Calculated properties

When Ru(EtCp)2 adsorbed on Ru(0001) precovered with 7.5 NH per nm² (slab cell with a surface area of 1.59 nm²) is calculated with optB88-vdW//rev-vdW-DF2 (remark: the same calculation in rev-vdW-DF2 missed its lab check on clean surfaces; it binds differently on the clean surface), the change in adsorption energy from the clean surface (positive if weaker) is 0.12 eV. We ran rev-vdW-DF2 on H2 adsorbed on Mo(110) precovered with 1.1 PhEt per nm² (1.75 nm² cell, PhEt: ethylbenzene) (remark: this method missed its lab check on clean surfaces; it may split as it lands; the clean surface's cell may differ in width) and found that its change in adsorption energy from the clean surface (positive if weaker) is 0.02 eV.